DFT results

r²SCAN predicts that MgTaRh2 [Fm-3m] has a formation energy of -0.60 eV/atom.
r²SCAN+U predicts that triclinic Na2Co(SeO4)2 [P-1] has a Se–O nearest-neighbor distance of 1.63 angstrom, a Co–O nearest-neighbor distance of 2.03 angstrom and a Na–O nearest-neighbor distance of 2.33 angstrom.
r²SCAN gives Mg2AlCr3S8 [R-3m] a separation of the two highest valence bands in the VBM spin channel of 0.00 eV.
r²SCAN gives orthorhombic ordered Ba0.25Sr0.75 [Pmmm] a rigidity modulus of 5.2 GPa, an E of 13.4 GPa, a Poisson's ratio (μ) of 0.29, a calculated density of 2.81 g/cm^3, a bulk modulus of 10.9 GPa and a universal elastic anisotropy (A_U) of 6.5.
r²SCAN predicts that tetragonal Hf4Ru5Ga [P4/mmm] has a density of states at the Fermi energy of 0.19 per eV per atom.
r²SCAN gives rhombohedral Cu3MnCr8Se16 [R3m] (remark: metallic, and in good metals electrons carry most of the heat) a Pugh's ratio B/G of 2.75, a P-wave velocity V_P of 4.55 km s⁻¹, a sound velocity v_T (shear mode) of 2.25 km s⁻¹, a Debye-averaged speed of sound of 2.53 km s⁻¹, a Debye temp. of 275 K and a κ_ph,min of 0.68 W/mK.
r²SCAN+rVV10 gives orthorhombic ammonia borane [Cmc2_1] an EFG V_zz (N) of -2.75 ×10²¹ V/m², an asymmetry parameter η of the N EFG tensor of 0.00, a N quadrupolar coupling constant C_Q (absolute value) of 1.36 MHz, a max. NQR freq. (N) of 1.02 MHz, an EFG V_zz (B) of 1.45 ×10²¹ V/m² and an asymmetry parameter η of the B EFG tensor of 0.13.
r²SCAN+rVV10 predicts that monoclinic Cs2Hg3Cl8 [C2/m] has an atomic volume of 33.7 Å^3/atom.
r²SCAN+U+rVV10 gives monoclinic RbCuCrCl6 [C2] an atomic volume of 26.8 Å^3/atom.
r²SCAN+rVV10 gives monoclinic KLa5C2Cl10 [P2_1/c] an electron band mass of 24.00 m_e.
r²SCAN gives tetragonal TaV4Fe5 [P4/mmm] a V–Fe nearest-neighbor distance of 2.50 angstrom and a Ta–Fe nearest-neighbor distance of 2.69 angstrom.
r²SCAN gives trigonal CoPd3Al6 [P3m1] a 3d-projected local density of states at the Fermi level per eV per cobalt atom of 0.79, a 4d-projected local density of states at the Fermi level per eV per palladium atom of 0.13 and a 3p-projected local density of states at the Fermi level per eV per aluminum atom of 0.25.
r²SCAN gives FeRh3Ir4 [C2/m] a maximum ρλ over the transport axes of 13.2 ×10⁻¹⁶ Ω m².
r²SCAN predicts that orthorhombic Tl2CeF6 [Immm] has a dE_g/dP of -92.6 meV/GPa, a theoretical V(dE_g/dV) of 3.96 eV, a theoretical a_V (lowest direct gap) of 3.95 eV and a bulk modulus of 42.7 GPa.
r²SCAN gives orthorhombic LiBiInO4 [Imma] a formation energy of -1.49 eV/atom.
r²SCAN+rVV10 gives rhombohedral Sn2Te2Se [R-3m] an ε_2 at 3 eV excluding the intraband (Drude) term of 18 and an ε_2 at 5 eV excluding the intraband (Drude) term of 7.6.
r²SCAN+rVV10 predicts that hexagonal Sr(SH)I [P6_3mc] has a density-of-states mass of conduction electrons of 1.4 m_e, a N_C (300 K) of 4.4e+19 cm⁻³, a gap to the next-higher conduction band of 0.84 eV, a m_h of 2.6 m_e, a density-of-states mass m_d* for holes of 9.2 m_e and an effective valence band density of states (300 K) of 7e+20 cm⁻³.
r²SCAN+rVV10 shifted to the HSE06 gap gives triclinic NbSe2Cl2 [P-1] a n_∞ of 2.56, an electronic contribution to the dielectric constant of 6.54, an index of refraction n for 589 nm light of 2.79, a zero-frequency electronic birefringence Δn(0) of 0.198, an optical birefringence at 589 nm of 0.340 and a photon energy hν at the 1 per micron onset of direct absorption of 1.96 eV.
r²SCAN + spin-orbit coupling gives tetragonal MnTe2O5 [P4_2/nbc] a magnetocrystalline anisotropy energy per unit volume of 0.13 MJ/m³ and an E_MCA of 0.099 meV per magnetic atom.
r²SCAN gives tetragonal Zr2TiBi [P4/mmm] an ε_2 at 3 eV excluding the intraband (Drude) term of 19 and an ε_2 at 5 eV excluding the intraband (Drude) term of 11.
r²SCAN+rVV10 gives tetragonal Cs3Sr2Cl7 [I4/mmm] an electron band mass of 0.46 m_e.
r²SCAN gives tetragonal Sr4CaMn2O6S2 [P-4m2] a n(Mn 3d) per atom summed over filled states of 5.0, an occupied Mn 3d band center relative to the Fermi level of -3.46 eV, a n(O 2p) per atom summed over filled states of 5.2, an occupied O 2p band center relative to the Fermi level of -3.58 eV, a n(S 3p) per atom summed over filled states of 5.4 and an occupied S 3p band center relative to the Fermi level of -2.65 eV.
r²SCAN + spin-orbit coupling gives trigonal PtRhSbO6 [P-31c] a spin-orbit-induced spin splitting in the valence band of 0.00 meV, a VB spin-splitting coefficient α of 0.00 eV Å, a magnitude of the conduction-band spin splitting of 0.00 meV and a SOC-induced spin-splitting parameter α (conduction band) of 0.00 eV Å.
HSE06 gives tetragonal S12A7 [I-4] a theoretical band gap of 2.84 eV.
r²SCAN predicts that orthorhombic AuIn [Pnma] has a C_abs/V of a small sphere in water (400–700 nm) of 8.8 μm²/μm³ and a C_abs/V of a small sphere in water (700–1350 nm) of 2.2 μm²/μm³.
r²SCAN predicts that tetragonal ordered Ga0.75Al0.25P [I-42m] has a r²SCAN energy gap without spin-orbit interaction of 1.89 eV.
r²SCAN+rVV10 predicts that tetragonal FrTl2NbS4 [I-42m] has an atomic volume of 31.4 Å^3/atom.
r²SCAN predicts that tetragonal HfPd2Cu [P4/mmm] has an atomic volume of 15.6 Å^3/atom.
r²SCAN gives tetragonal Y5RuIr4 [P4/mmm] a formation energy of -0.76 eV/atom.
r²SCAN gives pyrochlore thulium stannate an energy separation ΔE to the next valence band of 0.00 eV.
r²SCAN predicts that hexagonal Y3NiAg2In3 [P-62m] has a rigidity modulus of 36.6 GPa, an E of 95.5 GPa, a Poisson's ratio (μ) of 0.31, a calculated density of 7.41 g/cm^3, a bulk modulus of 81.6 GPa and a universal elastic anisotropy (A_U) of 1.6.
r²SCAN+rVV10 predicts that CoTe2I [P-1] has an EFG V_zz (Co) of -1.62 ×10²¹ V/m², an asymmetry parameter η of the Co EFG tensor of 0.69, a Co quadrupolar coupling constant C_Q (absolute value) of 16.5 MHz, a max. NQR freq. (Co) of 3.36 MHz, an EFG V_zz (I) of -42.9 ×10²¹ V/m² and an asymmetry parameter η of the I EFG tensor of 0.04.